When the gadolinium aluminum oxide Gd$_{3}$AlO$_{6}$ (space group Cmc2$_{1}$) is calculated with r²SCAN, the CBM effective mass is 2.90 mₑ. When YSGG garnet is calculated with r²SCAN, the CBM effective mass is 0.46 mₑ. When the thallium titanium oxide Tl$_{2}$Ti$_{4}$O$_{9}$ (space group C2/m) is calculated with r²SCAN, the CBM effective mass is 2.90 mₑ. When C$_{17}$H$_{18}$FeO (space group P1) is calculated with r²SCAN+rVV10, the CBM effective mass is 20.00 mₑ. We ran r²SCAN on lithium closo-decaborate (space group P6$_{4}$22) and found that its CBM effective mass is 3.20 mₑ. When I$_{9}$Nb$_{6}$S (space group P$\bar{1}$) is calculated with r²SCAN+rVV10, the CBM effective mass is 11.00 mₑ. When BaO$_{8}$P$_{2}$Ta (space group C2/m) is calculated with r²SCAN, the CBM effective mass is 4.90 mₑ. When HMgNaSe (space group R$\bar{3}$m) is calculated with r²SCAN, the CBM effective mass is 0.55 mₑ.